Computed values

Q: What does DFT-r2SCAN give for an In atom (neighbours O at 2.12, 2.15, 2.24 and 2.44 Å; nearest metal Ga at 2.96 Å; 2.63 Å from the defect) with the most spin in its sphere at an O vacancy holding one H (charge 0; as H on metal; the missing O was bonded to 1 Ga and 2 Zn; nearest metals Ga at 1.7 Å, Zn at 2.1 Å, In at 2.6 Å, Zn at 3.0 Å and Zn at 3.4 Å) in amorphous InGaZnO4 (remark: a learned potential made the glass; this form is never the stable one in HSE06)?
A: The net s spin on the atom (in its PAW sphere) is 0.235 electrons, the net p spin on the atom (in its PAW sphere) is 0.073 electrons and the net d spin on the atom (in its PAW sphere) is -0.004 electrons.